DFT results

When the (11-2) surface of Co2P (P-6) is calculated with r2SCAN meta-GGA, the surface energy per unit area is 1.71 J/m². We ran r2SCAN meta-GGA on a (2$\bar{1}$2)-oriented N$_{14}$Sc$_9$Ti$_4$ surface (P$\bar{1}$, #2) and found that its surface energy per unit area is 1.28 J/m². When a (1$\bar{2}$1)-oriented As$_3$B$_{21}$BeSi$_3$ surface (P1, #1) is calculated with r2SCAN+rVV10 (remark: may be polar), the surface energy per unit area is 2.81 J/m². When a (10$\bar{1}$7)-oriented BIrO$_3$ surface (R$\bar{3}$c, #167) is calculated with r2SCAN meta-GGA (remark: may be polar), the surface energy per unit area is 1.78 J/m². We ran r2SCAN meta-GGA on a (321)-oriented Mo$_4$RuSi$_3$ surface (I4/mcm, #140) and found that its surface energy per unit area is 2.39 J/m². We ran r2SCAN+U on the (211) surface of Ba2PtTiO6 (Fm-3m) and found that its surface energy per unit area is 1.24 J/m². We ran r2SCAN meta-GGA on a (110)-oriented Ga$_2$GeMgN$_4$ surface (Cmc2$_1$, #36) and found that its surface energy per unit area is 1.57 J/m². We ran r2SCAN+rVV10 on a (12$\bar{3}$2)-oriented As$_3$PSr$_2$Th$_2$ surface (R$\bar{3}$m, #166) and found that its surface energy per unit area is 1.15 J/m². When a (101)-oriented MoV$_2$ surface (I4/mmm, #139) is calculated with r2SCAN meta-GGA, the surface energy per unit area is 2.93 J/m². When a (310)-oriented Be$_4$CoCu$_3$ surface (Im$\bar{3}$m, #229) is calculated with r2SCAN meta-GGA, the surface energy per unit area is 2.39 J/m². When the (110) surface of MnFeNi2B4 (Pmm2) is calculated with r2SCAN meta-GGA, the surface energy per unit area is 2.12 J/m². We ran r2SCAN+rVV10 on the (001) surface of TiNb2Te (P4/nmm) and found that its surface energy per unit area is 0.25 J/m². When a (110)-oriented S$_5$SbSe surface (P1, #1) is calculated with r2SCAN+rVV10 (remark: perhaps lowered by a distortion), the surface energy per unit area is 0.17 J/m². When the (012) surface of Bi4Se3S3 (Pmc21) is calculated with r2SCAN+rVV10, the surface energy per unit area is 0.40 J/m². We ran r2SCAN+rVV10 on a (11$\bar{2}$1)-oriented InMg$_2$SbTe$_2$ surface (P6$_3$mc, #186) and found that its surface energy per unit area is 0.56 J/m². We ran r2SCAN meta-GGA on a (100)-oriented HfK$_2$O$_3$ surface (Cmcm, #63) and found that its surface energy per unit area is 0.51 J/m². When a (100)-oriented cadmium metatantalate surface (Pnma, #62) is calculated with r2SCAN meta-GGA (remark: perhaps lowered by a distortion), the surface energy per unit area is 1.12 J/m². We ran r2SCAN meta-GGA on a (111)-oriented Cs$_2$F$_6$FeNa surface (Fm$\bar{3}$m, #225) (terminated at a different atomic plane) (remark: may be polar) and found that its surface energy per unit area is 0.66 J/m². When a (21$\bar{3}$0)-oriented Ba$_3$S$_3$Te$_2$Zn surface (P6$_3$/m, #176) is calculated with r2SCAN+rVV10, the surface energy per unit area is 0.48 J/m². We ran r2SCAN meta-GGA on a (001)-oriented α-Si$_4$Zr$_5$ surface and found that its surface energy per unit area is 2.03 J/m². We ran r2SCAN+rVV10 on a (010)-oriented trifluorosulfonium tetrafluoroborate surface (Pnma, #62) (remark: perhaps lowered by a distortion) and found that its surface energy per unit area is 0.07 J/m². We ran r2SCAN meta-GGA on the (112) surface of TaPd2Pt (I4/mmm) and found that its surface energy per unit area is 1.99 J/m². When a (310)-oriented TaZn$_3$ surface (Pm$\bar{3}$m, #221) is calculated with r2SCAN meta-GGA, the surface energy per unit area is 2.16 J/m². When a (001)-oriented surface of Tc2TiSe (P4/nmm) is calculated with r2SCAN meta-GGA, the surface energy per unit area is 0.07 J/m².